Q: What does r²SCAN give for U2SbN2 (space group I4/mmm)?
A: The avg. Bader charge (U) is 2.08 e, the avg. Bader charge (Sb) is -1.14 e and the avg. Bader charge (N) is -1.51 e.

Q: What does r²SCAN give for GaMnS$_4$Sc (space group Pnma, No. 62)?
A: The electron density-of-states effective mass is 1.3 m_0, the effective DOS N$_c$ (T = 300 K) is 3.5e+19 cm^-3, the ΔE to next CB (same spin) is 0.15 eV, the m$_h$* is 1.9 m_0, the valence-band density-of-states effective mass is 2.3 m_0 and the VB effective density of states at room temperature is 8.5e+19 cm^-3.

Task: estimate the r2SCAN+rVV10 shifted to the HSE06 gap result for (C6H12N10)Cl2 (space group P-1).
Answer: long-wavelength refractive index 1.81, electronic dielectric constant 3.28, refractive index at 589 nm 1.91, long-wavelength refractive-index anisotropy 0.530, birefringence at 589 nm 0.720 and absorption threshold for vertical transitions at α = 1 μm⁻¹ 3.18 eV

Task: estimate the r²SCAN result for AuCoTa (space group Cmcm, No. 63).
Answer: K$_0$ 194 GPa

Task: estimate the r²SCAN result for Ga$_2$Ru$_2$Sc (space group P4/mbm, No. 127).
Answer: unscreened plasma energy of the conduction electrons 3.36 eV, lowest plasmon energy 19.16 eV, localized surface plasmon resonance quality factor −ε$_1$/ε$_2$ at 633 nm 0.05, solar absorptance α$_s$ (opaque) 44 %, luminous transmittance of a 10 nm thick film 24 % and width of the hyperbolic region 0.00 eV

Task: estimate the HSE result for C$_{13}$H$_{13}$N (space group P2$_1$, No. 4).
Answer: theoretical minimum direct energy gap 4.11 eV and theoretical E$_g$^SOC 4.05 eV

Task: estimate the r²SCAN result for AuMg$_4$Pd$_2$Pt (space group R$\bar{3}$m, No. 166).
Answer: Pd 4d contribution to N(E$_F$) in states per eV per Pd atom 0.18, Pt 5d contribution to N(E$_F$) in states per eV per Pt atom 0.21 and Au 5d contribution to N(E$_F$) in states per eV per Au atom 0.063

Task: estimate the r²SCAN result for Ir$_3$Sc$_2$Zn (space group P$\bar{3}$m1, No. 164).
Answer: abs. cross section per particle volume (small sphere in water, 400–700 nm) 18 μm²/μm³ and abs. cross section per particle volume (small sphere in water, 700–1350 nm) 5.4 μm²/μm³

Q: What does r²SCAN give for CaO$_6$PdY$_2$ (space group P2$_1$/c, No. 14)?
A: The minimum Pd–O interatomic distance is 1.99 Å, the minimum Ca–O interatomic distance is 2.22 Å and the minimum Y–O interatomic distance is 2.24 Å.

Q: What does r2SCAN+U give for K2Na2W3MoO12 (space group Amm2)?
A: The minimum W–O interatomic distance is 1.86 Å, the minimum Mo–O interatomic distance is 1.96 Å, the minimum Na–O interatomic distance is 2.67 Å and the minimum K–O interatomic distance is 2.77 Å.

Task: estimate the r²SCAN result for ordered Fe$_2$Ga$_{0.5}$Al$_{2.5}$ (space group Pmmm, No. 47) (remark: metallic, and in good metals electrons carry most of the heat).
Answer: Pugh's ratio B/G 1.51, longitudinal elastic wave velocity (v$_l$) 6.22 km s⁻¹, shear sound velocity 3.69 km s⁻¹, v$_m$ 4.09 km s⁻¹, characteristic Debye temperature Θ 518 K and κ$_{ph}$,min 1.4 W/m·K

Task: estimate the r²SCAN result for PrP$_5$ (praseodymium pentaphosphide) (space group P2$_1$/m, No. 11).
Answer: electron density-of-states effective mass 0.58 m_0, effective DOS N$_c$ (T = 300 K) 1.1e+19 cm^-3, splitting between the lowest and second-lowest conduction bands 0.71 eV, m$_h$* 0.69 m_0, valence-band density-of-states effective mass 0.81 m_0 and VB effective density of states at room temperature 1.8e+19 cm^-3

Q: What does HSE give for AlFe$_2$V (space group P4/mmm, No. 123)?
A: The theoretical energy gap is 0.00 eV.

Q: What does HSE give for RhSc$_3$Si$_3$ (space group Pnma, No. 62)?
A: The theoretical energy gap is 0.00 eV.

Task: estimate the r²SCAN result for CsO$_8$PtS$_2$ (space group P$\bar{1}$, No. 2).
Answer: electric field gradient V$_{zz}$ at Cs 3.17 ×10²¹ V/m², Cs-site field-gradient asymmetry parameter 0.98, size of the Cs NMR quadrupolar coupling C$_Q$ 0.263 MHz, highest Cs NQR frequency 0.050 MHz, electric field gradient V$_{zz}$ at S -5.07 ×10²¹ V/m² and S-site field-gradient asymmetry parameter 0.92

Task: estimate the r²SCAN result for ordered Mg$_{0.5}$Zn$_{0.5}$S (space group Pna2$_1$, No. 33).
Answer: avg. Bader charge (Mg) 1.68 e, avg. Bader charge (Zn) 0.97 e and avg. Bader charge (S) -1.32 e